Computed values

HSE06@PBE predicts that rhombohedral Al₂PAs in #160 (+1.5% biaxial strain in the (0001) plane, other dimensions held) has a calculated band gap of 2.2 eV. LDA gives 1T-PtSe₂ in #164 (-1.5% biaxial strain in the (0001) plane) a lowest optical phonon at the zone centre (negative if imaginary) of 168.8 cm⁻¹.